## [Sb(C2H6O7P2)(OH)(H2O)] species in an aqueous medium, seesaw, singlet, ligand bound by 2 phosphoryl O, protonated at alcohol O and phosphoryl O ×2; ligand, in any protonation state: 1-hydroxyethane-1,1-diphosphonate
B3LYP-D4/C-PCM with no outer waters results
shortest bond length from Sb to the ligand's phosphoryl O: 2.065 Å
longest bond length from Sb to the ligand's phosphoryl O: 2.122 Å
bond length from Sb to hydroxide: 2.021 Å
bond length from Sb to water: 2.433 Å